DFT results

Task: estimate the r2SCAN+rVV10 with HSE06 band edges result for P21/c Pd7Se2(10-1) on Pbca ZnAs(100) (remark: this method failed a lab check: a barrier's change between two metals on one substrate).
Answer: ΦBn 0.71 eV and ΦBp 0.20 eV

Task: estimate the r²SCAN result for MgTaIr2 [Pmmm, No. 47].
Answer: EFG asymmetry (Ta) 0.12

Task: estimate the r2SCAN + spin-orbit coupling result for Fe2TaSn [Fm-3m, No. 225].
Answer: magnetocrystalline anisotropy constant -0.58 MJ/m³ and MAE -0.11 meV per magnetic atom

Task: estimate the PBEsol on HSE06 bands result for electron carriers in monoclinic wolframite scandium orthoniobate (remark: Along at least one direction, the mobility isn't converged; The power factor isn't converged with the carriers' mesh of wavevectors).
Answer: carrier drift mobility (300 K) 18 cm²/(V s), density-of-states-weighted mobility at room temperature 55 cm²/(V s), diffusion constant at room temperature 0.47 cm²/s, transport lifetime τtr at room temperature 22 fs, transport effective mass at room temperature 2.2 m0 and multivalley density of states effective mass (300 K) 2.1 m0